Simulation summary

formula, symmetry, functional, result
Hf2CoCu3Al2, P3m1, r²SCAN, closest Co–Al contact distance 2.47 Å; closest Cu–Al contact distance 2.48 Å; closest Hf–Co contact distance 2.63 Å; closest Hf–Cu contact distance 2.64 Å
Mg2RhGa8, P4/mmm, r²SCAN, closest Rh–Ga contact distance 2.52 Å; NN Ga–Ga separation 2.85 Å; closest Mg–Ga contact distance 2.90 Å
Pt2MnSi, Cmcm, r²SCAN, closest Pt–Si contact distance 2.40 Å; closest Mn–Si contact distance 2.76 Å
HfSiTe, P4/nmm, r²SCAN+rVV10, NN Si–Si separation 2.58 Å; closest Hf–Si contact distance 2.77 Å; closest Hf–Te contact distance 2.92 Å
Ta5GaGe2, I4/mcm, r²SCAN, NN Ge–Ge separation 2.54 Å; closest Ta–Ge contact distance 2.58 Å; closest Ta–Ga contact distance 2.75 Å
FeRuIr2, P4/mmm, r²SCAN, closest Fe–Ir contact distance 2.63 Å; closest Ru–Ir contact distance 2.69 Å
KAcCr2O8, P-3m1, r²SCAN, closest Cr–O contact distance 1.59 Å; closest Ac–O contact distance 2.48 Å; closest K–O contact distance 2.88 Å
Ca5Pd2, C2/c, r²SCAN, closest Ca–Pd contact distance 2.91 Å
Ba3Pd4As4, Pmmm, r²SCAN, closest Pd–As contact distance 2.51 Å; closest Ba–Pd contact distance 3.36 Å; closest Ba–As contact distance 3.39 Å
HoNi4P2, P42/mnm, r²SCAN, closest Ni–P contact distance 2.29 Å; closest Ho–P contact distance 2.78 Å
AgMn3O8, C2/m, r²SCAN+U, closest Mn–O contact distance 1.63 Å; closest Ag–O contact distance 2.10 Å
La6GeSe5, C2/m, r²SCAN+rVV10, closest La–Ge contact distance 3.01 Å; closest La–Se contact distance 3.06 Å
MoNi4Cu2, Cmmm, r²SCAN, NN Cu–Cu separation 2.32 Å; closest Ni–Cu contact distance 2.35 Å; closest Mo–Ni contact distance 2.50 Å
HfZrTiNi2Pd2As4, Pm, r²SCAN, closest Ni–As contact distance 2.34 Å; closest Pd–As contact distance 2.51 Å; closest Hf–As contact distance 2.65 Å; closest Ti–As contact distance 2.66 Å; closest Zr–As contact distance 2.70 Å
Y2Ir4ZnSn3, P-4m2, r²SCAN, closest Ir–Sn contact distance 2.56 Å; closest Ir–Zn contact distance 2.61 Å; closest Y–Ir contact distance 3.25 Å
LaGa2, I41/amd, r²SCAN, NN Ga–Ga separation 2.49 Å; closest La–Ga contact distance 3.32 Å